| Formula | Space group | System | Theory | Result |
|---|---|---|---|---|
| Zn2GeP2Cl2 | C2 | - | PET-OMat-S+D3(BJ) (machine-learned potential) | lowest optical phonon at the zone centre (negative if imaginary) 65.76 cm⁻¹ |
| KCr₈O₁₃ | R3̄ | - | r2SCAN meta-GGA | magnetic moment 1.0 μB per atom |
| Cs₂AgYCl₆ | Fm3̄m | +3% uniaxial strain along [001] | PET-MAD-S 1.6 (machine-learned potential) | energy relative to the unstrained cell 2.704 meV/atom; uniaxial stress, positive in tension 0.843 GPa |
| Y₂Co₃Ni₉P₇ | P6̄ | - | DFT (PBE) | largest spin moment on one atom 0.140 μB |
| Co₄GeSi₃ | R3 | at 3 GPa | PET-OMAD-S+D3(BJ) (machine-learned potential) | volume 10 Å³ per atom |
| TiTaNbN₃ | Imm2 | +1.2% biaxial strain in the (010) plane | r2SCAN meta-GGA | volume 11 Å³ per atom |
| Zr₂Mo₂InTe₈ | Imm2 | +1% biaxial strain in the (001) plane, other dimensions held | MACE-MPA-0 (machine-learned potential) | energy relative to the unstrained cell 1.646 meV/atom; mean in-plane stress, positive in tension 0.884 GPa |
| IrCo₃ | Cmmm | +1.5% biaxial strain in the (001) plane | DFT (PBEsol) | volume 12 Å³ per atom |